Calculated properties

* KBiZr2O6 in Pmm2, #25, +2.4% axial strain in the [010] direction: PBE0@PBE computed smallest direct gap 5.427 eV
* hafnium disulfide in P4_2/nmc, #137: HSE06@PBE computed smallest direct gap 1.619 eV